Compound, Space group, System, Theory, Remark, Result
"hydroxylated β-Ga2O3(010), with 5.8 terminal OH and 5.8 bridging OH per nm²", -, "C atom (in C2H5Ga; bonded to 3 H and C) of the adsorbed product of the step O-H* + O-GaEt2* → (O)2GaEt* + C2H6 (earlier: GaEt3 binds at O-H and loses Et as C2H6), coverage 0.73 per nm²", r2SCAN ΔSCF on r2SCAN+rVV10 geometries, "its lab check passed, but had no case like this; the product may have lower forms", BE(C 1s) relative to E_vac of the surface prior to adsorption (single-line experimental calibration) 289.37 eV
MgO (magnesia), -, "Pd at the Mg position (Pd_{Mg}), net magnetization 0 μB (q = +2), 1 μB (q = +1)", DFT-HSE06, such values missed their lab check, "energy released on relaxing charge state +2 from the equilibrium geometry of charge state +1 to its own 1.41 eV; SHR in charge state +2, from the geometry of charge state +1 19; effective phonon energy at charge +2, +2/+1 configuration coordinate 68 meV; energy released on relaxing charge state +1 from the equilibrium geometry of charge state +2 to its own 1.55 eV; SHR in charge state +1, from the geometry of charge state +2 22; effective phonon energy at charge +1, +2/+1 configuration coordinate 66 meV"
gas-phase dissociative electron attachment e⁻ + Rh(Me-amd) → Rh⁻ + Me-amd, -, "Me-amd: N,N'-dimethylacetamidinato", CCSD(T)//ωB97X-D3(BJ), not checked against measurements; a ground state's spin is unsure; spin-contaminated; an atom's spin-orbit lowering may be too small, thermochemical onset at 0 K 1.90 eV
"hydroxylated bixbyite In₂O₃(111), OH_br density = 3.4 nm⁻² (br = bridging)", -, "reaction O-H* + O-GaEt2* → (O)2GaEt* + C2H6 (later ligand exchange; following O-H* + GaEt3 → O-GaEt2* + C2H6; the grafted Ga is bonded to one O and one OH of the surface), A = 1.78 nm² per surface cell", RPBE//r2SCAN+rVV10, not checked against measurements, "overall reaction energy, products separated -0.07 eV; reaction energy to separated products at the most favorable site found -0.42 eV; reaction energy to the adsorbed products, before desorption 0.09 eV; energy cost of desorbing the gaseous product from the surface -0.16 eV"
H-occupied O vacancy in amorphous In-Al oxide with In:Al = 2:1, -, "site-averaged, EF at the CBM, relative to ½O₂ and ½H₂", DFT-r2SCAN, a learned potential made the glass; not checked against measurements, "defect formation energy, q = +1 3.19 eV"
a-InGaZnO₄ surface at a coverage of 6.9 OH/nm², -, "band of the C-C stretch of CH3 bonded to C (one mode per cell) at the reacting site before the step O-H* + O-ZnEt* → (O)2Zn* + C2H6 (earlier: ZnEt2 binds at O-H and loses Et as C2H6), in-plane cell area of 1.2 nm²", rev-vdW-DF2, "not checked against measurements; one small patch, and a learned potential made the glass", infrared intensity per cell for polarization perpendicular to the surface 0.0 km/mol
the aqueous oxidation of the Ge-Si bond of GeH(GeH3)(SiH3)-SiH3 (a cluster model of SiGe) by H2O2, -, "3 further explicit waters, etchant at 1 mol/L, a second alternative to the lowest path found, one-step oxidation", PBE0-D3(BJ)/SMD//B3LYP-D4, this method missed its lab check; ωB97M-V's barriers for Ge and SiGe are far above those from measured etch rates, maximum Gibbs energy rise from the reactants or any minimum to a later transition state at 25 °C 119.6 kJ/mol
P on Ta's site in amorphous Ni50Ta50, -, mean over sites, RPBE on r2SCAN geometries, not checked against measurements; a learned potential made the glass; only 2 sites gave a value, site-substitution energy against elemental bulk P and Ta -1.13 eV
"In-Ga-Zn oxide (amorphous, 1:3:2 metal atomic ratio)", -, "O atom (bonded to 1 In, 1 Ga and 1 Zn; to 1 In, 1 Ga and 2 Zn without the defect; 3.02 Å from the defect) at an O vacancy with one H 2.5 Å away (charge -1; as H on metal; the missing O was bonded to 2 In, 1 Ga and 1 Zn; the metals nearest to the vacant site are In at 1.8 Å, In at 1.9 Å, Ga at 2.3 Å, Zn at 2.5 Å and Zn at 3.7 Å)", DFT-r2SCAN, "such values missed their lab check; a learned potential made the glass; metals trap two of the electrons, and in HSE06 such forms are almost never as stable as charge +1", oxygen-17 quadrupolar coupling C_Q 3.92 MHz; asymmetry parameter of the nuclear quadrupole interaction 0.40
ordered ZnSe₀.₂₅S₀.₇₅, "P4̄3m, cubic", "I at the Se position (I_{Se}), chemically ordered alloy", DD-RSH-CAM, a charge may not be stable; this method missed its lab check, (1+/1−) defect level above the top of the valence band 3.66 eV; (1+/1−) defect level below the bottom of the conduction band 0.05 eV
"N-adsorbed Ru(101̄0) (θ = 6.5 N/nm², initially adsorbate-free surface)", -, surface area of 0.92 nm² per cell, rev-vdW-DF2//r2SCAN+rVV10, r2SCAN+rVV10 missed its lab check on level shifts; r2SCAN+rVV10's magnetism here may be an artefact, "WF 5.80 eV; work-function difference, modified minus unmodified surface 0.79 eV"
amorphous In-Ga oxide (In:Ga = 1:2), -, "Ga atom (bonded to 4 O; 2.57 Å from the defect) at an O vacancy holding two H (charge 0; as two H on metals; the missing O was bonded to 3 Ga; nearest metals Ga at 1.9 Å, Ga at 2.3 Å, Ga at 2.4 Å, Ga at 2.9 Å and Ga at 3.0 Å)", LAK on r2SCAN geometries, such values missed their lab check; a learned potential made the glass, ⁷¹Ga quadrupolar coupling constant C_Q -17.5 MHz